First-principles data

AgO [P21/c] / DFT-r2SCAN / mean on-site force constant Φ$_{ii}$ of Ag: 222 N/m / mean on-site force constant Φ$_{ii}$ of O: 167 N/m